{"compound": "amorphous HfO₂ surface with OH at an areal density of 6.7 nm⁻²", "system": "surface Hf atom (bonded to 6 O, and to N of the adsorbate; 3.0 Å below the adsorbate-free surface's top heavy atom) beside reacted Zr(NMe2)4 (turned into C8H25N4Zr (with H from the slab, on Hf and O)), at a coverage of 0.84/nm²", "method": "PBEsol ΔSCF on r²SCAN+rVV10 geometries", "remark": "its lab check passed, but had no case like this; one small patch, and a learned potential made the glass; other products may be lower; less sure for a transition metal in a compound", "Hf 4f7/2 BE shift from the substrate signal [eV]": 0.30}